According to DFT (r2SCAN), Cd on Al's site in InAl3As4 (P-43m) (an ordered alloy) has a cadmium Bader net charge at a total defect charge of 0 of 0.54 e and a cadmium Bader net charge at a total defect charge of -1 of 0.55 e.